Simulation summary

r2SCAN+rVV10 gives the etch step (*Si)SiF3 + HF(g) → *SiH + SiF4(g) (HF breaking the last Si-Si back bond; once the site has reacted with 2 HF) on Si(110), with one H on each top Si atom (1.25 nm² cell) (remark: not checked against measurements) an adsorption energy ΔE_ads of the unreacted species (more negative = more strongly bound) of -0.22 eV.

ωB97M-V//r2SCAN+rVV10 gives the reaction O-H* + SiMe3(NHSiMe3) → O-SiMe3* + SiMe3(NH2) (first ligand exchange) on amorphous SiO2 with 4.1 OH per nm² (1.45 nm² cell) (remark: not checked against measurements; one patch of a glass that a learned potential made) an E_ads of the unreacted molecule (negative = bound) of -1.08 eV, a net reaction energy including product desorption, from separated reactants to separated products of -0.81 eV, a reaction energy ΔE, separated reactants → separated products, at the most favorable site found of -0.87 eV, a reaction energy excluding product desorption (separated reactants to adsorbed products) of -1.53 eV and an energy of desorption of the gaseous product of 0.72 eV.